Simulation summary

Ge8Ni7 [P2/m] was studied in r2SCAN, where its width of hyperbolic range equals 0.00 eV and its mean interband ε2 from 800 to 2500 nm equals 39. Al2CaGa [Pnma] was studied in r2SCAN, where its nearest neighbours (Ga–Al) equals 2.50 Å and its nearest neighbours (Ca–Ga) equals 3.14 Å. MgRu5Y6 [Immm] was studied in r2SCAN, where its mean Bader charge (Y) equals 1.45 e, its mean Bader charge (Mg) equals 1.03 e and its mean Bader charge (Ru) equals -1.94 e. Mg2VRh5B2 [P4/mbm] was studied in r2SCAN, where its log moment slope with log volume equals 4.29 and its hydrostatic bulk modulus equals 206 GPa. AgCl4CsZn [P21/m] was studied in r²SCAN+rVV10, where its electron density of states mass equals 0.42 m_e, its effective density of conduction states at 300 K equals 6.8e+18 per cm³, its distance to the next conduction band equals 1.12 eV, its hole mass equals 2.9 m_e, its hole density of states mass equals 8.6 m_e and its effective density of valence states at 300 K equals 6.3e+20 per cm³. Within r2SCAN, U2OsC2 [I4/mmm] is found to have a mean interband ε2 from 800 to 2500 nm of 46. Within r2SCAN, La4IrPtAu2 [P2/m] is found to have a shear modulus of 26.2 GPa, a Young's modulus of 69.5 GPa, a Poisson ratio of 0.33, a density of 9.81 g/cm³, a hydrostatic bulk modulus of 66.9 GPa and a universal anisotropy index of 0.82. Fe4Pd3Rh2 [P-3m1] was studied in r²SCAN + SOC, where its orbital moments (spins along [0.09 0.05 1], Rh) equals 0.059 μB and its orbital moments (spins along [1 0.50 −0.02], Rh) equals 0.056 μB.